With MS1, we obtain for a two-dimensional (2D) nanosheet of SiBiTe3 [R-3] (1L) an IP of 5.40 eV.
Calculations on a Fe_Pd center in a sheet of PdGeS3 (site fraction 1/4) with HSE03 (remark: doubtful) yield an IP of 5.68 eV.
Calculations on HfZr2Au2NiAl3 [Amm2] with DFT (LDA) yield a near-Fermi-level density of states (DOS, window half-width ≈ 0.4 eV) of 0.493 states/eV per atom.
Calculations on a Fe_Al center in scandium aluminate perovskite [Pnma] (site fraction 1/8) with DFT-r2SCAN yield a unit-cell parameter a of 5.248 Å, a b-axis length of 7.256 Å, a cell parameter along the c axis of 4.944 Å, an average nearest-neighbor distance at the 6-coordinate dopant site of 1.984 Å and a volume change per atom of 1.413 %.
Calculations on Pt4Cu3Al3 [P3m1] with PET-OMat-S (machine-learned potential) yield a mean atomic volume of 15.8 Å3/atom.
Calculations on a K2CdSnS4(001) slab [I-42m] (13.4-Å-thick slab) with DFT-HSE06 yield an electron affinity χ of 5.27 eV.
With DFT-PBEsol, we obtain for Y2ZnAl [Fm-3m] a mean atomic volume of 22.4 Å3/atom.
Calculations on Co2Pt3 [Fmmm] with PET-OMat-S (machine-learned potential) yield a mean atomic volume of 13.9 Å3/atom.
With DFT-PBEsol, we obtain for Hf2MoSi2 [P4/mbm] (remark: without LO-TO splitting) a top zone-centre optical mode of 468 cm⁻¹.
With MACE-MPA-0 (machine-learned potential), we obtain for a neutral O vacancy in Ca3InO [Pm-3m] (35-atom cell, from the pure elements) a ΔEf of 6.28 eV.
With HISS, we obtain for an O3-type sodium titanium disulfide(11-20) slab (10.4-Å-thick slab) a calculated VBM–CBM gap of 0.00 eV.
Calculations on a V_H⁰ center (site 1 of 2) in K4H3Cl [Cmmm] (48-atom supercell) with GW (G0W0@r2SCAN) yield a calculated electronic gap between occupied and empty levels of 2.872 eV.
With DFT-PBEsol, we obtain for a (111)-oriented film of CmPd3 (t ≈ 7 Å, Hf replacing the outermost Cm atoms) a total magnetic moment per atom of 0.58 Bohr magnetons per atom.
With DFT (LDA), we obtain for an Ag_Mo center in molybdenum trioxide-II (site fraction 1/8) a total magnetization of the cell of 3 Bohr magnetons and a maximum site-projected spin moment of 1.732 Bohr magnetons.
With DFT-PBEsol, we obtain for MgPdGa [P-62m] a lowest optical-branch frequency at the BZ center (negative for an imaginary mode) of 88.53 cm⁻¹.
Calculations on OsRuRh8 [P2/m] with DFT-PBEsol yield a near-Fermi-level density of states (DOS, window half-width ≈ 0.4 eV) of 1.176 states/eV per atom, a G_VRH of 187.4 GPa, an E_Hill of 468.6 GPa, a highest zone-center phonon frequency of the computed cell of 243.2 cm⁻¹, a RuRh4–OsRh4 mixing energy (R-3m endmembers as reference) of -2.075 meV per atom and a Voigt-Reuss-Hill Poisson ratio ν_VRH of 0.250.
With DFT (LDA), we obtain for a neutral Hf vacancy in Hf3Ta2Ga3 [P-31m] (48-atom cell) a near-Fermi-level density of states (DOS, window half-width ≈ 0.4 eV) of 0.678 states/eV per atom.
Calculations on a Se_i⁰ center in Ca4MgSe5 [R-3m] (40-atom supercell) with DD-RSH-CAM+SOC yield a calculated largest gap near EF of 2.526 eV and a calculated electronic gap between occupied and empty levels of 2.526 eV.
Calculations on Bi3AsS3 [P21/m] with DFT-r2SCAN yield a calculated VBM–CBM gap of 0.74 eV.
With DFT-r2SCAN, we obtain for Y3AlO [Pm-3m] a unit-cell parameter a of 4.719 Å.
Calculations on a (001) film of Nb2Co7 (about 12 Å thick, with Cu for the outermost Co) with DFT-r2SCAN (remark: doubtful) yield a WF of 5.01 eV.
With DFT-PBEsol, we obtain for ordered Ca3Sn0.5Si0.5O [Fm-3m] a formation enthalpy of -1.63 eV per atom.
Calculations on a two-dimensional (2D) nanosheet of CrSb3S8 [R-3m] (1L) with MS0 yield a total magnetic moment per atom of 0.16 Bohr magnetons per atom.
Calculations on NiCuAl2 [Fm-3m] with DFT-r2SCAN yield a near-Fermi-level density of states (DOS, window half-width ≈ 0.2 eV) of 0.220 states/eV per atom and a mean Fermi velocity ⟨vF⟩ of 10.53 10⁵ m/s.